- Mn2Zn2N (P4/mmm), on the lattice of Mn2Cu2N: HSE06 net magnetization 1.34 μ_B/atom